## B3 BeS, tin replacing beryllium, 1 in every 27 substituted
HSE06 hybrid DFT results
substitution energy: 5.45 eV

## triclinic GaAlRb2Se3S (P1, no. 1)
r2SCAN meta-GGA results
mean electron effective mass: 0.32 m_e

## tetragonal Al2Y3 (P4/mbm, no. 127), neutral yttrium vacancy (6-fold site), 30-site supercell
r2SCAN meta-GGA results
density of states within about 0.4 eV of the Fermi level: 1.085 states/eV per atom

## rhombohedral SrBaPBr(11-20) slab (R3m, no. 160), film 4.5 angstroms in thickness
r2SCAN meta-GGA results
electron affinity: 1.65 eV